{"compound": "monoclinic NiPtSb4 (nickel platinum antimonide)", "space_group": "P2/m, No. 10", "system": "(100) surface, terminated by half a layer of Ni, with Sb beneath", "method": "DFT (r2SCAN)", "surface energy γ [J m⁻²]": 0.87}
{"compound": "rhombohedral Ni-Ir compound Ni3Ir2 (0001)", "space_group": "R-3m, No. 166", "system": "Ir-terminated, with Ni and Ir beneath and, on the other side, Ni-terminated, with Ni beneath", "method": "DFT (r2SCAN)", "surface energy averaged over both terminations [J m⁻²]": 2.10, "average tensile surface stress (τ11 + τ22)/2 [N/m]": 3.1}
{"compound": "tetragonal Cd2OSe", "space_group": "I-42d, No. 122", "system": "lithium replacing cadmium (LiCd)", "method": "r2SCAN with HSE06 band edges", "E(−1/+1) - E_VBM [eV]": 0.66, "E_CBM - E(−1/+1) [eV]": 0.17}
{"compound": "ZnO (zinc monoxide)", "system": "Ge_i diffusion, 4+ charge state", "method": "hybrid DFT (HSE06)", "remark": "In r2SCAN a form with the displaced host atom further from the guest, or the host further rearranged, lies up to 0.5 eV below the lowest compact form", "energy barrier for migration within the (0 0 1) plane [eV]": 1.65}
{"compound": "orthorhombic Ta2Ni3S8 (tantalum nickel sulfide)", "space_group": "Pbam, No. 55", "method": "r2SCAN with HSE06 band edges", "remark": "only lower bounds", "p-type doping limit above the VBM [eV]": -0.53, "n-type pinning energy below the conduction band minimum [eV]": -1.00}
{"compound": "hexagonal Nd-Zn-Sn compound NdZnSn (10-14)", "space_group": "P63/mmc, No. 194", "system": "Zn-terminated, with Sn, Sn, Zn and 4 Nd beneath", "method": "DFT (r2SCAN)", "surface energy γ [J m⁻²]": 1.01}
{"compound": "WSe0.733Te1.267", "space_group": "P63/mmc, No. 194", "system": "random substitutional alloy", "method": "hybrid DFT (HSE06)", "computed Eg (with SOC) [eV]": 1.18, "computed smallest direct gap [eV]": 1.64, "computed bandgap bowing coefficient b [eV]": 0.24}
{"compound": "Li8TaNb7O24", "space_group": "R3", "system": "W on Ta's site", "method": "hybrid DFT (HSE06)", "FWHM at 300 K of the luminescence from hole capture by a centre of charge 0 [eV]": 0.72}
{"compound": "A-type lanthanum sesquioxide", "system": "germanium–zirconium defect pair (GeLa–ZrLa)", "method": "hybrid DFT (HSE06)", "total spin moment for q = +2 [Bohr magnetons]": 0, "total spin moment for q = -2 [Bohr magnetons]": 0}
{"compound": "rhombohedral CsBiF6 (caesium hexafluorobismuthate)", "space_group": "R-3, No. 148", "system": "hydrogen interstitial (H_i), defect formation energy minimized over growth conditions", "method": "r2SCAN with HSE06 band edges", "formation energy with the Fermi level at midgap [eV]": 0.38}
{"compound": "tetragonal BaMgBiF (barium magnesium bismuth fluoride)", "space_group": "P4/nmm, No. 129", "system": "missing fluorine atom (VF)", "method": "r2SCAN+rVV10 with HSE06 band edges", "E(0/+1) - E_VBM [eV]": 1.01, "E_CBM - E(0/+1) [eV]": 0.49}
{"compound": "LiLa2SbO6", "space_group": "P21/c", "system": "(010) surface, ending in O over O, from the bulk band edges", "method": "hybrid DFT (HSE06)", "ionization potential (IP) [eV]": 7.38}
{"compound": "GaAlP2", "space_group": "P-4m2", "system": "neutral P vacancy, P-rich", "method": "DFT (r2SCAN)", "E_f [eV]": 4.31}
{"compound": "trigonal Zn3In2S6 (zinc indium sulfide)", "space_group": "P3m1, No. 156", "system": "(11-21) surface, ZnS-terminated, with S, In and S beneath", "method": "r2SCAN+rVV10", "surface energy averaged over both terminations [J m⁻²]": 0.64, "average tensile surface stress (τ11 + τ22)/2 [N/m]": 0.3}
{"compound": "CdGaAsS", "space_group": "R3m", "system": "F on S's site, in the growth that favours it most", "method": "r2SCAN with HSE06 band edges", "formation energy at the VBM for charge state +1 [eV]": -0.05, "formation energy at the VBM for charge state 0 [eV]": 1.31, "formation energy at the VBM for charge state -1 [eV]": 2.42}
{"compound": "cubic Bi3Al5O12 (bismuth aluminum oxide)", "space_group": "Ia-3d, No. 230", "system": "hydrogen interstitial (H_i), defect formation energy minimized over growth conditions", "method": "r2SCAN with HSE06 band edges", "formation energy at the VBM for charge state +1 [eV]": -1.09, "formation energy at the VBM for charge state -1 [eV]": 4.66}
{"compound": "wolframite-type manganese tungsten oxide (011)", "system": "O-terminated, with Mn beneath", "method": "r2SCAN+U", "surface relaxation Δz of the outer O atoms (relative to the slab center, outward positive) [Å]": -0.08}
{"compound": "naldrettite (Pd2Sb)", "system": "(130) surface, Pd-terminated, with Sb, Sb, Pd and Pd beneath", "method": "DFT (r2SCAN)", "surface relaxation Δz of the outer Pd atoms (relative to the slab center, outward positive) [Å]": -0.42}
{"compound": "tetragonal UFe2Si2 (uranium iron silicide)", "space_group": "I4/mmm, No. 139", "system": "(101) surface, terminated by half a layer of U, with Fe beneath", "method": "DFT (r2SCAN)", "surface energy γ [J m⁻²]": 1.98}
{"compound": "monoclinic Nd2BC", "space_group": "C2/m, No. 12", "method": "r2SCAN+rVV10", "remark": "4f levels left out", "exfoliation energy per unit area [meV Å⁻²]": 82.5, "E_exfoliation [meV/atom]": 271, "single-layer electronic density of states at the Fermi energy [per eV per atom]": 0.54, "monolayer work function [eV]": 3.22, "layer net moment without 4f moments [μB per formula unit]": 0.84}
{"compound": "tetragonal Ga2SiS", "space_group": "I-42d, No. 122", "system": "manganese replacing gallium (MnGa)", "method": "hybrid DFT (HSE06)", "E(−1/0) - E_VBM [eV]": 1.00, "E_CBM - E(−1/0) [eV]": 1.12}
{"compound": "Ta2.25Ti0.75Ge", "space_group": "I-4, No. 82", "system": "random substitutional alloy", "method": "DFT (r2SCAN)", "atomic volume [A^3/atom]": 17.1}
{"compound": "marcasite-type RuTe2", "space_group": "Pnnm", "system": "(110) surface, ending in Te over Te and 2 Ru", "method": "DFT (r2SCAN)", "vacuum work function [eV]": 5.03}
{"compound": "trigonal NiMnSe2 (nickel manganese selenide)", "space_group": "P-3m1, No. 164", "system": "(10-10) surface, Se-terminated, with NiMn beneath", "method": "DFT (r2SCAN)", "μ_loc (topmost Ni atoms) [Bohr magnetons]": 1.20, "μ_loc (topmost Mn atoms) [Bohr magnetons]": 4.22}
{"compound": "Heusler Co2FeGe (110)", "space_group": "Fm-3m, No. 225", "system": "Co2FeGe-terminated, with Co2FeGe beneath", "method": "DFT (r2SCAN)", "surface relaxation Δz of the outer Co atoms (relative to the slab center, outward positive) [Å]": -0.09, "surface relaxation Δz of the outer Fe atoms (relative to the slab center, outward positive) [Å]": -0.05, "surface relaxation Δz of the outer Ge atoms (relative to the slab center, outward positive) [Å]": 0.11}
{"compound": "tetragonal ordered Mg0.5Cd0.5Te", "space_group": "P-4m2, No. 115", "system": "neutral missing cadmium atom (VCd), Cd-rich regime", "method": "r2SCAN+rVV10", "E_f [eV]": 3.29}
{"compound": "cubic scandium sesquioxide", "system": "fluorine–silicon defect pair (FO–SiSc)", "method": "DFT (r2SCAN)", "pairing energy (energy cost of separating the pair) for (F_O–Si_Sc)[+2] from F_O[+1] + Si_Sc[+1] [eV]": 0.18, "pairing energy (energy cost of separating the pair) for (F_O–Si_Sc)[0] from F_O[+1] + Si_Sc[−1] [eV]": 0.94, "pairing energy (energy cost of separating the pair) for (F_O–Si_Sc)[−2] from F_O[−1] + Si_Sc[−1] [eV]": 1.00}
{"compound": "baddeleyite-type titanium(IV) oxide (010)", "space_group": "P21/c, No. 14", "system": "terminated by half a layer of O, with O beneath, from the bulk band edges", "method": "hybrid DFT (HSE06)", "electron affinity (EA) [eV]": 4.97, "experiment": "TiO2 (rutile, P42/mnm): electron affinity 4 eV (single crystal, derived from Au barrier height, assuming effective mass 9 m0, Au Schottky barrier)"}
{"compound": "Ge(TeO3)2", "space_group": "P21/c", "system": "interstitial Te", "method": "r2SCAN with HSE06 band edges", "remark": "further charges may be stable", "emission linewidth at 300 K for electron capture by the +1 charge state [eV]": 0.48}
{"compound": "rock-salt LaP", "space_group": "Fm-3m", "method": "r2SCAN+rVV10", "E_f [eV per atom]": -1.82, "experiment": "formation enthalpy -72.2 kcal/mol (NaCl type)"}
{"compound": "3C-SiC", "space_group": "F-43m", "system": "Ti on Si's site, in the growth that favours it most", "method": "r2SCAN with HSE06 band edges", "formation energy with the Fermi level at midgap [eV]": 2.44}
{"compound": "alpha-quartz SiO2", "space_group": "P3221", "system": "Zr on Si's site next to interstitial K", "method": "DFT (r2SCAN)", "remark": "the host may rearrange around Zr_Si–K_i(-1); Zr_Si–K_i(-1) may not be converged; the host may rearrange around K_i(-1)", "pairing energy (energy cost of separating the pair) for (Zr_Si–K_i)[−1] from Zr_Si[0] + K_i[−1] [eV]": 0.45}